DFT results

monoclinic hafnium oxide [P21/c], complex formed by a Nb-for-Hf substitution and a Ba-for-Hf substitution, minimum-energy configuration at every charge state by DD-r2SCAN (remark: the pair may not be bound; the supercell may bias an open shell's anisotropy; not checked against measurements) -> strain derivative of the defect formation energy, dE_f/dε, for biaxial tension in the (001) plane, q = -3, E_F at the VBM -510 meV/%, first derivative of the defect formation energy with respect to tensile strain, [100] uniaxial stress, q = -3, Fermi level pinned at the top of the valence band -253 meV/%
F-terminated Si(100)-(2×1) (one F per dimer atom), one impact of a neutral 25 eV F atom, normal incidence at 0 K, aimed 0.1 Å off the highest Si, the path missing an F 1.5 Å above the top by 0.59 Å and a top-level Si by 0.10 Å by r2SCAN molecular dynamics (remark: not checked against measurements; one trajectory, not a mean) -> relaxed fluorine depth below the host's highest atom, negative above it, for the atom that stays -0.9 Å, count of broken slab bonds among the remaining atoms after relaxation 1, count of newly formed bonds among the remaining slab atoms after relaxation 0.00
the reaction Mo(acac)3* → Mo(acac)2* + acac* on Mo(110) precovered with 9.1 O per nm², 1.75 nm² cell, acac: acetylacetonate by rev-vdW-DF2 (remark: this method missed its lab check on clean surfaces' barriers; a lower path may have been missed) -> E_a from the adsorbed reactant 0.23 eV, apparent activation energy relative to the gas-phase reactant -4.31 eV
α-quartz silica, complex formed by a N-for-O substitution and a Hf-for-Si substitution, charge +1, spin 1, about C1 symmetry, nucleus: O with 2 Si at 1.59 to 1.62 Å, 2.72 Å from the atom with the most spin by r2SCAN on HSE06 geometries (remark: in a test radical the isotropic part was over 25% off the all-electron value) -> ¹⁷O A_iso -1.41 MHz, axial component of the ¹⁷O hyperfine tensor, (A∥ − A_iso)/2 -3.11 MHz
(10-10)-oriented β-Si3N4 covered by NH2 and NH species at respective areal densities of 4.5 and 4.5 per nm², etch step (*N)3Si(NH2) + HCl(g) → (*N)3SiCl + NH3(g) (HCl replacing NH2), 1.32 nm² supercell by r2SCAN+rVV10 (remark: this method missed its lab check on barriers; a higher saddle may lie on the way; a lower path may exist; the saddle covers only a later part of the step) -> transition-state energy minus the sum of the isolated reactant energies -0.15 eV
amorphous indium-zinc oxide (1:1 In:Zn), O atom (bonded to 3 In and 1 Zn; 2.97 Å from the defect) at an O vacancy holding one H (charge +1; as H on metal; the missing O was bonded to 3 In; nearest metals In at 1.9 Å, In at 2.3 Å, In at 2.6 Å, Zn at 3.3 Å and Zn at 3.3 Å) by r2SCAN (remark: such values missed their lab check; a learned potential made the glass; includes a lasting rearrangement of the glass) -> ¹⁷O quadrupolar coupling constant C_Q 1.37 MHz, quadrupolar asymmetry parameter η_Q 0.41
bare (110) surface of InAs, etch step *AsH + HF(g) → F (on 1 In) + *AsH-H (HF splitting its H-F bond; once the site has reacted with 1 HF), 1.57 nm² supercell by rev-vdW-DF2//r2SCAN+rVV10 (remark: not checked against measurements; other bonds change too) -> energy of the same dissociation from the separated reactants to its lowest product found, which may be bonded otherwise than in the equation -0.55 eV
the reaction CH3CH2OH* → CH3CH2O* + H* on Ir(111) precovered with 1.9 (Cp) per nm², 1.61 nm² cell by rev-vdW-DF2 (remark: this method missed its lab check on clean surfaces' barriers; the layer has a lower arrangement that the search missed; it binds differently on the clean surface; the clean surface's cell may differ in width) -> ΔE_a,app (covered − clean), with gas-phase reference states 0.05 eV
α-phase Al2O3(0001) surface after hydroxylation, with an areal density of bridging OH of 15.3 nm⁻², reaction (O)2Al(OiPr)* + H2O → (O)2Al(OH)* + iPrOH (co-reactant's ligand exchange; following O-H* + AlMe2(OiPr) → O-AlMe(OiPr)* + CH4 and then O-H* + O-AlMe(OiPr)* → (O)2Al(OiPr)* + CH4; the grafted Al is bonded to two O and one OH of the surface), surface cell area 1.37 nm² by rev-vdW-DF2//r2SCAN+rVV10 (remark: r2SCAN+rVV10 missed its lab check on barriers) -> activation energy from the adsorbed state 0.77 eV, ΔE‡ measured from the infinitely separated reactants 0.06 eV, ΔE‡_rev (adsorbed products) 0.06 eV, overall reaction barrier, maximum energy rise from any state to a subsequent state, including product desorption 0.83 eV
amorphous InGaZnO_x (In/Ga/Zn molar ratio 1/3/6), O atom (neighbours Ga at 1.84 Å (which has 4 O), Zn at 1.93 Å (4 O), In at 2.21 Å (6 O); 3.0 Å from the defect) at an O vacancy (charge +2; the missing O was bonded to 1 Ga and 3 Zn; nearest metals Zn at 2.0 Å, Zn at 2.0 Å, Ga at 2.2 Å, Zn at 2.8 Å and Ga at 3.0 Å) by r2SCAN with a full core hole (remark: such values missed their lab check; a learned potential made the glass; includes a lasting rearrangement of the glass) -> O K-edge NEXAFS onset shift referenced to the same atom without the defect -1.17 eV, centre-of-gravity shift of the O K-edge absorption spectrum with respect to the same atom in the defect-free cell -0.19 eV
amorphous InGaZnO_x (In/Ga/Zn molar ratio 1/1/2), O atom (bonded to 4 Zn; 2.90 Å from the defect) at an O vacancy holding one H (charge -1; as H on metal; the missing O was bonded to 1 In, 1 Ga and 2 Zn; nearest metals In at 2.0 Å, Zn at 2.0 Å, Zn at 2.1 Å, Ga at 2.2 Å and Zn at 3.4 Å) by r2SCAN (remark: such values missed their lab check; a learned potential made the glass; metals trap two of the electrons, and in HSE06 such forms are almost never as stable as charge +1) -> ¹⁷O quadrupolar coupling constant C_Q 2.68 MHz, quadrupolar asymmetry parameter η_Q 0.60
α-AlF3(01-12), six-coordinated site, reaction Al(acnac)2* + F* → Al vacancy + AlF(acnac)2(g) (acnac = 4-iminopent-2-en-2-olate) at a top Al atom (originally bonded to 6 F), surface unit cell of 1.92 nm² by ωB97M-V//r2SCAN+rVV10 (remark: not checked against measurements; a state may be metastable) -> E_des(etch product) 5.87 eV